Simulation summary

a free-standing (111) film of 5 cation layers cut from polar orthorhombic (Pca21) ZrO2, polar axis c, with 1 × (NH2⁻ added on the positive face and H⁺ added on the negative face) per 46 Å² cell by PBEsol on r2SCAN+rVV10 geometries (remark: not checked against measurements) -> E_surf (mean of both faces, relative to the crystal and free NH3 at 0 K) 1.00 J/m², energy above the monoclinic bulk (space group P21/c), with NH₃ referenced to the free molecule at 0 K 339.4 meV per cation, relative energy of the parent bulk polymorph, referenced to bulk monoclinic P21/c 52.3 meV per cation, NH₃ uptake energy of the bare film, normalised to the number of charge pairs placed on its faces (negative if favourable) -1.633 eV
unsupported (100) nanosheet comprising 8 cationic layers of c-HfO₂ (Fm-3m), bare slab, symmetry preserved by r2SCAN on r2SCAN+rVV10 geometries (remark: not checked against measurements; keeps its phase only while its symmetry is held) -> E_surf (mean of both faces) 2.69 J/m², relative energy ΔE referenced to monoclinic P21/c bulk 766.2 meV per cation, absolute vacuum-level difference between the two surfaces 0.00 eV
substrate-free Hf₀.₅Zr₀.₅O₂ film 6 cation layers thick, cut parallel to the (010) plane of the antipolar Pbca crystal, 2 H₂O adsorbed on each side of the slab per 51 Å² cell, Hf and Zr on alternating planes, indexed to a 10.0 × 5.2 × 5.1 Å bulk cell by PBEsol on r2SCAN+rVV10 geometries (remark: the same calculation in r2SCAN+rVV10 missed its lab check) -> E_surf (mean of both faces, relative to the crystal and free H2O at 0 K) 0.38 J/m², E_ads per H₂O on the clean slab (negative if exothermic) -2.088 eV